Mo(110) surface with a 1/2 ML (2×1) oxygen overlayer in threefold sites, C atom (in C8H10O2Ru; bonded to O and Ru) of reacted tricarbonyl(2,3-dimethylbutadiene)ruthenium (split into C8H10O2Ru (on Mo and O) and CO (on Mo)), 0.89 nm⁻² coverage | PBEsol ΔSCF on r2SCAN+rVV10 geometries (remark: its lab check passed, but had no case like this; other products may be lower) | C 1s core-level binding energy (CLBE, Fermi-level reference, aligned to one measured peak): 286.47 eV
hydroxylated m-HfO₂(1̄11) with terminal and bridging OH coverages of 2.3 and 2.3 nm⁻², C atom (bonded to 3 H and C) of intact adsorbed EtCOOH, 0.76 nm⁻² coverage | r2SCAN ΔSCF on r2SCAN+rVV10 geometries (remark: its lab check passed, but had no case like this; at best metastable, as a reacted form is lower) | binding energy E_b of the carbon 1s level with respect to the vacuum level of the surface without adsorbates (calibrated to one measured line): 290.37 eV
silylated SiO₂ (α-cristobalite, (101) face) with 2.4 –OSi(CH₃)₃ and 2.4 residual OH per nm², C atom (bonded to 3 H and Al; one of 2 alike) of intact adsorbed AlMe2Cl, 0.61 nm⁻² coverage | PBEsol ΔSCF on r2SCAN+rVV10 geometries (remark: its lab check passed, but had no case like this; one of several forms of this termination) | binding energy E_b of the carbon 1s level with respect to the vacuum level of the surface without adsorbates (calibrated to one measured line): 288.09 eV
clean TiN(100), C atom (bonded to 2 C and O, and to Ti of the surface) of intact adsorbed hexafluoroacetylacetone (enol), 0.86 nm⁻² coverage | PBEsol ΔSCF on r2SCAN+rVV10 geometries (remark: its lab check passed, but had no case like this; at best metastable, as a reacted form is lower) | C 1s core-level binding energy (CLBE, Fermi-level reference, aligned to one measured peak): 285.99 eV
Ru(0001) with one hcp-bound O atom per four top-layer Ru atoms (2×2 periodicity), C atom (in C2H6N; bonded to 3 H and N; C-N 1.46 Å) of the adsorbed product of the step SiMe3(NMe2) → SiMe3* + NMe2*, 0.99 nm⁻² coverage | PBEsol ΔSCF on r2SCAN+rVV10 geometries (remark: its lab check passed, but had no case like this; the product may have lower forms) | C 1s core-level binding energy (CLBE, Fermi-level reference, aligned to one measured peak): 285.28 eV
Ir(111) (clean surface), C atom (bonded to H, O and 2 C) of intact adsorbed AlMe2(OiPr), 0.98 nm⁻² coverage | RPBE ΔSCF on r2SCAN+rVV10 geometries (remark: its lab check passed, but had no case like this; partly dissociated, with a bond stretched by over 18%) | C 1s core-level binding energy (CLBE, Fermi-level reference, aligned to one measured peak): 285.63 eV
Si(100)-p(2×2) (clean, buckled dimers), C atom (in C2H6N; bonded to 3 H and N; one of 2 alike) of reacted Ta(NMe2)5 (split into C6H18N3Ta (on Si) and 2 × C2H6N (on Si)), 0.85 nm⁻² coverage | HSE06 ΔSCF on r2SCAN+rVV10 geometries (remark: its lab check passed, but had no case like this; other products may be lower) | binding energy E_b of the carbon 1s level with respect to the vacuum level of the surface without adsorbates (calibrated to one measured line): 290.41 eV
clean (001) face of TiSi₂ in the C54 structure, C atom (bonded to 3 C, and to Ti of the surface) of intact adsorbed Pt(MeCp)Me3, 0.64 nm⁻² coverage | PBEsol ΔSCF on r2SCAN+rVV10 geometries (remark: its lab check passed, but had no case like this; the thin slab distorts; the surface is metastable, as it has a lower form; partly dissociated, with a bond stretched by over 18%; at best metastable, as a reacted form is lower) | C 1s core-level binding energy (CLBE, Fermi-level reference, aligned to one measured peak): 284.48 eV
(0001)-oriented α-Al₂O₃ with its surface hydroxylated to 15.3 bridging OH per nm², C atom (in C13H17HfO; bonded to H, 2 C and Hf; C-C 1.45 to 1.46 Å, C-Hf 2.49 Å) of the adsorbed product of the step O-H* + Hf(MeCp)2Me(OMe) → O-Hf(MeCp)2(OMe)* + CH4, 0.73 nm⁻² coverage | PBEsol ΔSCF on r2SCAN+rVV10 geometries (remark: its lab check passed, but had no case like this; the product may have lower forms) | binding energy E_b of the carbon 1s level with respect to the vacuum level of the surface without adsorbates (calibrated to one measured line): 287.10 eV
bare (010) surface of NiSi (space group Pnma, b < a and b < c), C atom (bonded to 2 C and O, and to Ni of the surface) of intact adsorbed hexafluoroacetylacetone (enol), 0.89 nm⁻² coverage | RPBE ΔSCF on r2SCAN+rVV10 geometries (remark: its lab check passed, but had no case like this; the thin slab distorts; the surface is metastable, as it has a lower form) | C 1s core-level binding energy (CLBE, Fermi-level reference, aligned to one measured peak): 286.13 eV
bare W(110), C atom (in C6H13S; bonded to 2 H and 2 C; C-C 1.52 Å; one of 3 alike) of reacted HexSH (split into C6H13S (on W) and H (on W)), coverage 0.88 per nm² | PBEsol ΔSCF on r2SCAN+rVV10 geometries (remark: its lab check passed, but had no case like this; other products may be lower) | C 1s core-level binding energy (CLBE, Fermi-level reference, aligned to one measured peak): 284.50 eV
gaseous tetrakis(tert-butoxo)zirconium (Zr(OtBu)4), C atom (bonded to 3 H and C; one of 12 alike), one molecule in free space | r2SCAN ΔSCF on r2SCAN+rVV10 geometries (remark: its lab check passed, but lacked some of these elements) | C 1s core ionization energy (vacuum-level reference, calibrated using one measured peak): 290.01 eV | C 1s CLS relative to C coordinated to 4 H in an isolated CH₄ molecule: -0.83 eV | C 1s initial-state shift vs. C bound to 4 H in CH₄(g): 0.07 eV | screening contribution to the C 1s binding energy shift with respect to C bound to 4 H atoms in gaseous CH₄: -0.90 eV